Compound, Symmetry, Case, Functional, Remark, Result
FeCuO3, R-3, "(0001) surface, 18.2 Å film", LDA+U, not the ground state; doubtful: it includes the strain energy of another functional's geometry, surface energy 1.1 J m⁻²
Sn₂Pd₉Pt, #123, -, HSE03, -, DOS near EF (about ±0.4 eV) 0.585 states/eV per atom
TaCuSrS₄, #11, "(0 1 0)-oriented surface, 8.3 Å film", PBEsol, -, computed bandgap energy 1.9 eV
Nb2CSb, R-3m, -, BLYP, -, DOS near EF (about ±0.4 eV) 0.665 states/eV per atom
SiS₂, #14, "Bi(Si) center, 1 in 12", r2SCAN+D3(BJ), -, ΔE_sub 2.9 eV
TiZr₄Hf₂N₇, #8, "V(N)⁰ center (site 6 of 7), 42-atom cell, from the pure elements", r2SCAN+SOC, doubtful: it includes the strain energy of another functional's geometry, formation energy 3.6 eV
MoTe₂, -, "vanadium atom occupying a molybdenum lattice site in a sheet, 1 in 12", r2SCAN+D3(BJ)-ATM, -, electron work function 5.1 eV
ordered NpAs₀.₅P₀.₅, #123, -, AM05, -, net magnetization 1.9 Bohr magnetons per atom